When a Mg_i[0] center in Pt7MgCa2P3 (space group I-4m2) (26-atom cell, chemical potentials of the pure elements) is calculated with PET-OMAD-S (machine-learned potential), the E_form is -0.04 eV.
We ran HSE06 on SnSc8Ge3N2 (space group Amm2) and found that its calculated bandgap is 0.00 eV.
When the (11-20) face of AlCoLa2O6 (space group R-3) (film 5.4 angstroms in thickness) is calculated with PBEsol (remark: doubtful), the CBM depth below vacuum is 4.71 eV.
When a Ti_Hf[0] center in In2Cu2Ni2TiHf (space group P-4m2) (32-atom cell, chemical potentials of the pure elements) is calculated with r2SCAN+rVV10, the E_form is 0.26 eV.